Simulation summary

amorphous In-Ga-Zn oxide (In:Ga:Zn = 5:1:3), Zn atom (bonded to 4 O; 3.84 Å from the defect) at an O vacancy (charge 0; the missing O was bonded to 4 In; nearest metals In at 1.8 Å, In at 2.2 Å, In at 2.3 Å, In at 2.5 Å and In at 3.7 Å); r²SCAN (remark: not checked against measurements; a learned potential made the glass; with the core hole its sign may differ); initial-state Zn 1s binding-energy shift (relative to its element's mean in the defect-free film): 0.51 eV; initial-state Zn 1s binding-energy shift (relative to the same atom without the defect): 0.10 eV
rutile SnO2 [P42/mnm], vacancy of O next to a vacancy of Sn, charge -1, spin 1/2, about C1 symmetry, nucleus: O with 3 Sn at 2.07 to 2.08 Å, 2.63 Å from the atom with the most spin; HSE06; principal ¹⁷O hyperfine value (smallest in size): -0.95 MHz; principal ¹⁷O hyperfine value (middle in size): -1.59 MHz; principal ¹⁷O hyperfine value (largest in size): -34.2 MHz; core-polarization part of the isotropic ¹⁷O hyperfine coupling: 8.91 MHz